At the HISS+SOC level, monoclinic In5P3Sb2 [#5] shows a theoretical bandgap energy of 0.97 eV.
At the HSE06 level, the (110) face of cubic TaTcIrAl [#216] (8.7 Å film) shows a theoretical bandgap energy of 0.00 eV.
According to LDA, a neutral Zn self-interstitial in trigonal Cd2Zn6S5Se3 [#156] (48-atom cell, from the pure elements) (remark: doubtful: it includes the strain energy of another functional's geometry) has a formation enthalpy of 2.86 eV.
According to HSE06, the (001) face of orthorhombic GeSi3 [#59] (16.4 Å film, hydrogen-capped) has a theoretical bandgap energy of 1.47 eV.